Calculated properties

amorphous HfO₂ surface with an OH density of 6.7 nm⁻², reaction O-H* + PH3 → O-PH2* + H2, supercell area of 1.19 nm² | ωB97M-V//r2SCAN+rVV10 (remark: r2SCAN+rVV10 missed its lab check on barriers; a lower path may exist; one patch of a glass that a learned potential made) | ΔE‡ (from the adsorbed state) 2.65 eV | transition-state energy referenced to the reactants at infinite separation 2.04 eV
alpha-cristobalite SiO₂ (101) surface, single silanol coverage 4.9 /nm², reaction O-SiMe2(NMe2)* + H → O-SiMe2(NMeCH2)* + H2 (hydrogen abstraction by a radical; following O-H* + SiMe2(NMe2)2 → O-SiMe2(NMe2)* + HNMe2; the grafted Si is bonded to one O of the surface), surface supercell of 1.63 nm² | RPBE//r2SCAN+rVV10 (remark: not checked against measurements) | transition-state energy relative to the adsorbed state -0.01 eV | apparent barrier referenced to separated reactants 0.07 eV | ΔE‡_rev (adsorbed products) 0.58 eV | energetic span δE, max(E_j − E_i) with state j after state i, desorption included 0.08 eV
amorphous Si3N4 with 4.3 NH2 and 4.3 NH per nm², reaction PH2(tBu) → C4H10P* + H* (by P-H scission, with the H going to the surface's N, opening one of the surface's Si-N bonds; PH2(tBu) = (tert-butyl)phosphine), 1.16 nm² cell | ωB97M-V//r2SCAN+rVV10 (remark: r2SCAN+rVV10 missed its lab check on barriers; its edge-sharing tetrahedra may be unusually reactive; one patch of a glass that a learned potential made; the slab has a lower form) | ΔE‡ (from the adsorbed state) 1.89 eV | transition-state energy referenced to the reactants at infinite separation 1.30 eV
otherwise H-covered Si0.5Ge0.5(001)-2×1, strained to the lattice of Si (−2.0%), reaction Cl* + H* → HCl(g) (recombinative desorption) at neighbouring atoms of two dimers in one row (Si-Cl and Si-H), 2.36 nm² cell | HSE06-D3(BJ)//r2SCAN+rVV10 (remark: r2SCAN+rVV10 missed its lab check on barriers; a lower path may exist; one random arrangement of the alloy; the saddle may be that of another motion) | forward activation energy 3.03 eV | ΔE‡_rev (adsorbed products) 0.11 eV | energetic span δE, max(E_j − E_i) with state j after state i, desorption included 3.22 eV
H/Si(110) surface, H-covered everywhere but the reaction site, reaction F* + H* → HF(g) (recombinative desorption) at two bonded surface atoms (Si-F and Si-H), surface supercell of 1.25 nm² | r2SCAN+rVV10 (remark: this method missed its lab check on barriers) | forward activation energy 3.09 eV | ΔE‡_rev (adsorbed products) 0.07 eV | energetic span δE, max(E_j − E_i) with state j after state i, desorption included 3.31 eV
amorphous Ta₂O₅ surface with an OH density of 4.7 nm⁻², reaction HfCpCl3 → Hf(C5H5)Cl2* + Cl* (HfCpCl3 = trichloro(cyclopentadienyl)hafnium), supercell area of 1.27 nm² | HSE06-D3(BJ)//r2SCAN+rVV10 (remark: r2SCAN+rVV10 missed its lab check on barriers; includes a surface proton's move; one patch of a glass that a learned potential made; the saddle may be that of another motion; the slab has a lower form) | ΔE‡ (from the adsorbed state) 0.92 eV
H-covered Ru(0001) (1 ML, fcc sites), reaction Ru(EtCp)2 → C14H17Ru* + H* (by C-H scission; Ru(EtCp)2 = bis(ethylcyclopentadienyl)ruthenium), supercell area of 1.01 nm² | rev-vdW-DF2//r2SCAN+rVV10 (remark: r2SCAN+rVV10 missed its lab check on barriers) | ΔE‡ (from the adsorbed state) 1.72 eV | transition-state energy referenced to the reactants at infinite separation 0.88 eV
hydroxylated monoclinic ZrO₂(1̄11) surface with a bridging OH density of 4.5 nm⁻², reaction O-H* + HfCl4 → O-HfCl3* + HCl (first ligand exchange), surface supercell of 1.33 nm² | RPBE//r2SCAN+rVV10 (remark: r2SCAN+rVV10 missed its lab check on barriers; a more strongly bound state lies off this path) | transition-state energy relative to the adsorbed state 1.07 eV